Calculated properties

* W2VC2Si [Cm]: DFT (PBEsol) mean distance from the V site to its 6 nearest neighbours 2.311 Å